Calculated properties

[PBEsol] InPd3 [Pm-3m]: atomic volume = 15.6 Å³/atom
[HISS] LiHSe [Cc]: theoretical largest gap near E_F = 4.258 eV, theoretical HOMO-LUMO gap = 4.258 eV
[r2SCAN+rVV10] Rh7Co2 [P-31m], neutral Rh vacancy (next to 2 Co and 10 Rh), 27-atom cell (remark: not the ground state): DOS near E_F (about ±0.4 eV) = 1.228 states/eV per atom, spin polarization around the Fermi energy = -10.29 %, net spin magnetisation per cell = 25.28 μB, largest on-site spin moment = 2.289 μB
[HSE12] CaTlI3, Cd substituting for Tl in a sheet, 1 in 6: theoretical largest gap near E_F = 1.750 eV, theoretical HOMO-LUMO gap = 1.563 eV, net spin magnetisation per cell = 1 μB, largest on-site spin moment = 0.441 μB
[HISS] VHfO4 [P2_1/c]: theoretical band-gap energy = 3.84 eV
[TM] CaSn2Bi2 [R-3m], (0001) surface, 8.9 Å film: theoretical direct gap E_g,dir = 0.275 eV
[HSE06] AgPdSc [I4mm]: DOS near E_F (about ±0.4 eV) = 0.446 states/eV per atom
[HSE06] FeRh5Ga4 [P4/mmm], (110) surface, 6.3 Å film: DOS near E_F (about ±0.2 eV) = 0.296 states/eV per atom, spin polarization around the Fermi energy = -24.07 %, largest on-site spin moment = 3.707 μB
[BEEF-vdW] SnAuU [P6_3/mmc], (11-20) surface plane, d_slab = 10.0 Å: electron work function = 4.12 eV
[r2SCAN+rVV10] Mn2InBiO6 [R3], Sb atom occupying a Bi lattice site, 1/4 substitution: net spin magnetisation per cell = 34 μB, largest on-site spin moment = 4.176 μB
[PBEsol] CdCu2GeS3Te [Cm]: electron effective mass = 0.08 m0
[r²SCAN] Al2MnWO8 [Cmmm], (100) surface, 9.3 Å film: electron work function = 7.06 eV